Calculated properties

| compound | symmetry | system | functional | result |
|---|---|---|---|---|
| Al2 As1 N1 | P3m1, #156 | at a pressure of 2 GPa | rev-vdW-DF2 | density 4.090 g/cm³; nearest-neighbor distance averaged over all atoms 2.204 Å; average first-shell bond length around the Al site 2.207 Å |
| B1 N2 Sc1 | P-6m2, #187 | - | vdW-DF | mean atomic volume 11.7 Å3/atom |
| Ba3 F2 In2 O5 | I4/mmm, #139 | - | PBEsol | mean atomic volume 16.5 Å3/atom |
| Li2Si2O5 | Ccc2 | +1% biaxial strain in the (001) plane | rigid-ion Morse (force field) | E_strain 1.347 meV atom⁻¹; average of the two in-plane principal stresses (tension taken as positive) 1.825 GPa |
| Al9 Co2 K1 | P6/mmm, #191 | - | LDA | electronic DOS in a window of about ±0.4 eV centered on the Fermi energy 0.279 states/eV per atom |
| Ca2 Co1 Mo1 O6 | I4/m, #87 | - | PBE+U | mean atomic volume 11.8 Å3/atom |
| MgGa2GeN4 | Pmm2 | +1% biaxial strain in the (001) plane | PBEsol | mean atomic volume 11.7 Å3/atom |
| Ba2 O6 Sn1 Ti1 | P4/mmm, #123 | +1% uniaxial strain parallel to [100] | GW (G0W0 from PBE) | computed VBM–CBM gap 3.40 eV |